Calculated properties

Nb₂O₅ with an amorphous structure, reaction Nb-O + H2S → Nb-SH + H-O of one molecule with one Nb-O bond, scission of a representative 2.01 Å bond, with 5 O around the attacked niobium and 2 Nb subtending 141° at the leaving oxygen by PBE0-D3(BJ) on r2SCAN+rVV10 geometries (remark: not checked against measurements; a learned potential made the glass; other bonds change too; the search is unsure in glasses with a metal) → encounter complex energy relative to the infinitely separated molecule and glass -0.08 eV
the product complex of the gas-phase ligand exchange ZrHF3 + SiH4 → ZrH2F2 + SiH3F, singlet by PW6B95-D3(BJ)//ωB97X-D3(BJ) (remark: not checked against measurements) → H_rel (298 K, separated reactants as zero) 69.8 kJ/mol
first intermediate in the aqueous cleavage of the Si-N bond of Si(NH2)(OH)2-N(SiH3)2 (a cluster model of silicon nitride) by HF2⁻ with NH4⁺, 3 further explicit waters, etchant at 1 mol/L, its parts already together, associative path; at this point: adduct by ωB97M-V/SMD//B3LYP-D4 → Wiberg bond index (WBI) for the Si-N bond to the departing group 0.69, IAO charge on the central Si atom 1.85 e, charge of the departing N atom in the intrinsic atomic orbital basis -1.34 e, Si-F WBO (newly formed bond) 0.48
cubic boron nitride, H–vacancy complex (Hᵢ–V_B), charge +1, spin 3/2, about C3v symmetry, nucleus: N with 4 B at 1.57 Å, 2.41 Å from the atom with the most spin, mean of 3 alike by r2SCAN on HSE06 geometries (remark: a state with opposed spins is lower; not HSE06's ground state) → C_Q(¹⁴N) 0.39 MHz, spin density integrated over the atom's Voronoi cell 0.062 electrons
clean Ag(111), ordered monolayer of the sulfonic acid C4H10O3S (R-SO3H → RSO3* + ½ H2, R = butyl), coverage 3.47 molecules nm⁻², 1 per surface cell by rev-vdW-DF2 (remark: this kind of calculation missed its lab check; such changes were mostly too negative) → overlayer-induced change in work function ΔW -0.74 eV
reaction Rh(cod)(Cp)* → Rh(cyclo[CH2CH2CHCHCH2CHCHCH])(Cp)* + H* on Rh(211) precovered with 7.9 NH per nm², 1.78 nm² cell, cod: 1,5-cyclooctadiene by harmonic transition-state theory on r2SCAN+rVV10//rev-vdW-DF2 (remark: the same calculation in rev-vdW-DF2 missed its lab check on clean surfaces' barriers; any barrier to entering the layer is left out; the slab's lower magnetic state isn't used; may be too fast, as any rise to the separated fragments isn't counted) → log10(reaction probability per collision from the gas) at 300 °C, site blocking by the layer ignored -4.0
amorphous In-Ga-Zn oxide (In:Ga:Zn = 1:3:6), nearest metal to an H on metal at interstitial H (charge -1) by HSE06 ΔSCF on r2SCAN geometries (remark: not checked against measurements; a learned potential made the glass; some sites include a lasting rearrangement of the glass; most sites probably have a lower form) → intersite spread in the chemical shift of the Ga 2p photoelectron binding energy (1σ, restricted to the 8 sites where that atom is Ga) 0.25 eV, intersite spread in the chemical shift of the Zn 2p photoelectron binding energy (1σ, restricted to the 23 sites where that atom is Zn) 0.29 eV
a-InGaZnO (In:Ga:Zn = 1:2:1), O atom (neighbours Ga at 1.89 Å (which has 5 O), Ga at 1.89 Å (5 O), Zn at 1.98 Å (4 O)), defect-free, melt-quenched sample 8, broadened by 1 eV, energy scale aligned to the experimental peak of ZnO by LAK with a full core hole on r2SCAN geometries (remark: such values missed their lab check; a learned potential made the glass) → oxygen K-edge photoabsorption onset (defined by σ reaching 0.25 Mb) 532.50 eV, intensity-weighted mean energy of the O K-edge absorption (528–548 eV) 538.38 eV, photon energy at the only peak of the oxygen K-edge X-ray absorption spectrum 534.9 eV
the third intermediate in the aqueous cleavage of the Si-N bond of Si(NHSiH3)2(NH2)-NHSiH3 (a cluster model of silicon nitride) by F⁻ with NH4⁺, 3 further explicit waters, etchant at 1 mol/L, its parts already together, associative path; at this point: adduct by ωB97M-V/SMD//B3LYP-D4 → Wiberg bond index (WBI) for the Si-N bond to the departing group 0.42, IAO charge on the central Si atom 1.74 e, charge of the departing N atom in the intrinsic atomic orbital basis -0.96 e, Si-F WBO (newly formed bond) 0.45
intermediate of the gas-phase protolysis Ru(CH3)Cp(CO)2 + CH3CH2OH → Ru(CH3CH2O)Cp(CO)2 + CH4, singlet, in which the incoming O or N is bound to a CO's carbon, off the path by PBE0-D3(BJ)//ωB97X-D3(BJ) (remark: not checked against measurements) → H_rel (298 K, separated reactants as zero) 43.9 kJ/mol
a shorted capacitor of wurtzite Ga0.67Sc0.33N (0001) between Hf-ended HfN(111) electrodes, 8 cation planes thick, ordered alloy with zigzag chains of the rarer cation, rock-salt HfN strained to fit the film, single domain, at the interface that the polarization points toward by r2SCAN+rVV10 (remark: not checked against measurements; an interface reacted) → out-of-plane separation Δz between the film's outermost cations and the electrode's terminating plane 2.94 Å, rumpling of the electrode's first atomic plane 0.03 Å, Q_Bader/A of the electrode's nearer half 14.20 e/nm², Bader atomic charge averaged over the film's outermost N atoms -1.75 e, signed distance from the film's outermost cation plane to its outermost nitrogen atom (outward positive) 2.00 Å
aluminium arsenide (AlAs) in F4̄3m, one-dimensional strain normal to (110), laterally clamped by HSE06 on r2SCAN geometries (remark: not checked against measurements) → uniaxial-strain theoretical strength σ_th (estimated at the strain of the r²SCAN stress peak) 17.1 GPa
indium gallium oxide (amorphous, 1 In per 1 Ga), O atom (bonded to 2 In and 1 Ga; 3.31 Å from the defect) at two interstitial H from a split H2 (charge 0; as one H on metal and a hydroxyl; the metals nearest to either H are In at 1.8 Å, Ga at 2.3 Å, In at 2.7 Å, In at 2.7 Å and In at 2.8 Å) by LAK on r2SCAN geometries (remark: such values missed their lab check; a learned potential made the glass) → ¹⁷O quadrupolar coupling constant C_Q 6.91 MHz
bare Mo(110), band of the in-plane vibration of H bonded to three Mo (the lower in wavenumber of 2 such; one mode per cell) at the reacting site after the step N2H4 → NHNH2* + H* (N2H4 dissociates at a bond to H), 1.1 nm² cell by rev-vdW-DF2 (remark: not checked against measurements; the product may have lower forms) → out-of-plane IR intensity per cell 0.0 km/mol
cubic Sc2O3 in Ia-3, interstitial H, net spin 0 μB at charge +1 and 1 μB at charge 0 by DD-r2SCAN (remark: one charge is never the lowest (negative U); one vibration describes it poorly; from an extrapolated curve; such values missed their lab check) → Huang-Rhys parameter for charge state 0, from the relaxed geometry of charge state +1 56
titanium disilicide (TiSi₂) in Cmcm, P hopping between interstitial positions, resting configuration: P substituting for Si, displaced Si atom pushed off its site, minimum-diffusivity direction [010] by PBEsol + harmonic transition-state theory on rescaled r2SCAN geometries and vibrations (remark: not checked against measurements; the lowest interstitial has a host atom off its site, which may take a high barrier to reach; in the undisturbed crystal it would dissolve less, bind to vacancies more strongly and perhaps move faster; one saddle of the network is mostly a move of host atoms, with an assumed prefactor; a lower path may have been missed; most of the impurity would be trapped at vacancies, so a measured diffusivity would be lower; reaching this path from the most stable site may cost more) → log10 of the diffusion coefficient in m²/s at 100 °C -25.2, log10 of the diffusion coefficient in m²/s at 400 °C -17.0, log10 of the diffusion coefficient in m²/s at 800 °C -13.2, Arrhenius activation energy E_a of diffusion at 400 °C 1.35 eV, log10 of the diffusion pre-exponential factor D_0 (m²/s) at 400 °C -6.9
wurtzite aluminium nitride, vacancy–B complex (V_N–B_Al), spin-polarized, total moment 1 μB at charge state +2 and 0 μB at charge state +1 by HSE06 (remark: such values missed their lab check) → PL band width W(0 K) for electron capture by the +2 state 0.57 eV
gaseous ZnH(SH), name: hydrido(sulfanyl)zinc by binary-encounter-Bethe (BEB) theory on G0W0 levels//ωB97X-D3(BJ) (remark: not checked against measurements) → total electron impact ionisation cross-section at 10 eV 0.0397 Å², total electron impact ionisation cross-section at 12 eV 0.562 Å², total electron impact ionisation cross-section at 15 eV 1.71 Å², total electron impact ionisation cross-section at 20 eV 3.47 Å², total electron impact ionisation cross-section at 30 eV 5.80 Å², total electron impact ionisation cross-section at 50 eV 7.47 Å²
a-InGaZnO (In:Ga:Zn = 1:4:1), Ga atom (bonded to 5 O; 3.92 Å from the defect) at an O vacancy (charge 0; the missing O was bonded to 2 Ga; nearest metals Ga at 1.7 Å, Ga at 1.7 Å, Zn at 2.7 Å, Ga at 2.9 Å and Zn at 3.1 Å) by LAK on r2SCAN geometries (remark: such values missed their lab check; a learned potential made the glass; the sign means little, as η is near 1) → quadrupole interaction constant C_Q of the ⁷¹Ga nucleus 18.9 MHz
MoOCl₄ adsorbed on clean Ge(100)-(2×2), primitive cell, buckled dimers, intact molecule, surface coverage 0.78 nm^-2 by r2SCAN+rVV10 (remark: at best metastable, as a reacted form is lower in r2SCAN+rVV10) → net Bader charge of the adsorbate -1.10 e, shift in the local vacuum level above the surface upon adsorption 0.38 eV
MoCl₅ on an otherwise clean Ti(0001) surface, coverage 0.84 per nm², reacted: split into MoCl2 (on Ti) and 3 × Cl (on Ti), 3 Mo-Cl bonds opened by rev-vdW-DF2 (remark: the same calculation in r2SCAN+rVV10 missed its lab check; the program warned about an electronic state; other products may be lower) → reactive adsorption energy from the gas (negative if exothermic) -11.88 eV
the reaction cyclo[C(CH2O)CHCHCHCH]* + O* → cyclo[C(CHO)CHCHCHCH]* + OH* on Pt(111) by optB88-vdW//rev-vdW-DF2 (remark: the same calculation in rev-vdW-DF2 missed its lab check) → activation barrier with respect to the separately adsorbed reactants 1.20 eV
Mo3Si in Pm-3n, free-standing 0.43 nm diameter [110] nanowire, 7 atoms per repeat, as Mo5Si2 by RPBE on rescaled r2SCAN geometries (remark: functionals differ widely on its moments) → smearing-broadened DOS(E_F) for an in-gap Fermi level 0.0001 states/(eV atom)
alpha-gallia in R3̄c, Ag interstitial defect (Agᵢ) by DD-RSH-CAM (remark: a lower state may be missing; this method missed its lab check on levels) → zero-phonon energy for electron capture at a centre of charge +2 3.28 eV, relaxation energy for electron capture in charge state +2 1.31 eV, average phonon energy for electron capture in charge state +2 74 meV, Huang–Rhys factor (lower bound) for electron capture in the +2 charge state 17.7, classical electron capture barrier for charge state +2 0.74 eV, emission peak energy for radiative electron capture in charge state +2 1.97 eV